DFT results

r2SCAN+rVV10 predicts that K on Bi's site in rhombohedral Bi2Se3 (R-3m) has a distance from the K atom to its nearest neighbour, Se (charge 0) of 3.10 Å, a displacement of the K atom from the lattice site (charge 0) of 0.39 Å, a distance from the K atom to its nearest neighbour, Se (charge -2) of 3.10 Å and a displacement of the K atom from the lattice site (charge -2) of 0.08 Å.